DFT results

[DFT (PBEsol)] orthorhombic NiAg8In5 (Amm2, #38), biaxial ε∥ = -0.5%, (001) plane: V/N = 17.9 Å3/atom
[DFT (r2SCAN)] Ca2SF2 (P-3m1): electron effective mass m* = 0.67 m₀
[DFT (LDA)] monoclinic Ir6CoNi (C2/m, #12), parallel spins: net spin moment = 0.00 Bohr magnetons per atom
[DFT (PBEsol)] rhombohedral In2Al5As4Sb3 (R3m, #160): V/N = 27.0 Å3/atom
[GAM] rhombohedral TiV3C3 (R3m, #160): V/N = 10.0 Å3/atom
[DFT (r2SCAN)] Pd3InSn2 (P6/mmm), P6/mmm order with 60% unlike pairs: a-axis length = 5.655 Å, cell length c = 4.437 Å, density ρ = 9.074 g cm⁻³, mean nearest-neighbour (NN) spacing = 2.767 Å
[SevenNet-0 (machine-learned potential)] ScPtAu2 (P4/mmm), on the lattice of ScPtPd2: polycrystalline shear modulus in the Voigt-Reuss-Hill approximation = 38.73 GPa, polycrystalline Young's modulus (Hill) = 109.7 GPa, second-order elastic constant C11 = 261.1 GPa, second-order elastic constant C12 = 209.2 GPa, second-order elastic constant C13 = 191.6 GPa, second-order elastic constant C33 = 271.2 GPa
[PET-OMat-S (machine-learned potential)] tetragonal Y2TiCoSi2 (P-4m2, #115): polycrystalline shear modulus in the Voigt-Reuss-Hill approximation = 43.30 GPa, polycrystalline Young's modulus (Hill) = 113.2 GPa, second-order elastic constant C11 = 141.9 GPa, second-order elastic constant C12 = 78.82 GPa, second-order elastic constant C13 = 73.89 GPa, second-order elastic constant C33 = 144.6 GPa